First-principles data

r2SCAN+rVV10 predicts that Bi₃Sb [Pmm2, no. 25] has a states at the Fermi level of 0.075 per eV per atom. r2SCAN+rVV10 gives PdVSe₄ [C2/m, no. 12] a states at the Fermi level of 0.36 per eV per atom. r2SCAN meta-GGA predicts that SrRhAl₉ [P6₃/mmc, no. 194] has a states at the Fermi level of 0.36 per eV per atom. r2SCAN meta-GGA predicts that Zr3Ni2Ge4 [C2/m] has a states at the Fermi level of 0.48 per eV per atom. r2SCAN meta-GGA gives TiNbSn [Cmcm, no. 63] a states at the Fermi level of 0.50 per eV per atom. r2SCAN meta-GGA predicts that HfPtCu [Cmcm, no. 63] has a states at the Fermi level of 0.36 per eV per atom. r2SCAN meta-GGA gives Ca4PtIn [C2/c] a states at the Fermi level of 0.62 per eV per atom. r2SCAN meta-GGA gives Zr6NiZn5 [Immm] a states at the Fermi level of 0.30 per eV per atom. r2SCAN meta-GGA gives La₂Au [C2/m, no. 12] a states at the Fermi level of 0.83 per eV per atom. r2SCAN meta-GGA gives Pd4InAl3 [R-3m] a states at the Fermi level of 0.32 per eV per atom. r2SCAN+rVV10 gives CsCdAmTe3 [Cmcm] a states at the Fermi level of 0.43 per eV per atom. r2SCAN meta-GGA gives Pd5Bi2 [C2/m] a states at the Fermi level of 0.40 per eV per atom.